Simulation summary

Formula; Symmetry; Functional; Lowest optical phonon at the zone centre (negative if imaginary) [cm⁻¹]
NbRh2Al3; P4/mmm; PET-OMat-S (machine-learned potential); 106.7
MnCo5Ga2; I4/mmm; PBEsol; 160.1
Ti3Ru2; P4/mmm; PBEsol; 67.24
Sr8N4O; F-43m; MACE-MPA-0+D3(BJ) (machine-learned potential); 80.09
WFe5Al4; P4/mmm; PBEsol; 84.90
V2MoCr; Fm-3m; PBEsol; 245.2
Nb5Ru6Pd; Immm; PBEsol; 86.53
Y6PSe3S2; C2/m; PET-OMat-S (machine-learned potential); 90.92
CaTlSbCl6; P312; SevenNet-l3i5 (machine-learned potential); 18.59
ordered In0.2Al0.8N; I-4; PBEsol; 196.6
YCo2Zn; R3m; SevenNet-l3i5 (machine-learned potential); 102.5
Co3Ni8; C2/m; PBEsol; 121.8